Calculated properties

LiAl2 intermetallic (Fm-3m, cubic) by DFT-PBEsol => calculated density 1.921 g cm⁻³, average nearest-neighbor distance 2.576 Å, unit-cell edge length a 5.950 Å, ⟨d⟩ from the Li site to its 8 NNs 2.576 Å
lanthanum nickel cobalt silicide (La2Ni4CoSi3) (P-4m2, tetragonal) by DFT (r2SCAN) => calculated density 6.788 g cm⁻³, average nearest-neighbor distance 2.513 Å, unit-cell edge length a 4.081 Å, lattice parameter c 9.633 Å, ⟨d⟩ from the Co site to its 4 NNs 2.371 Å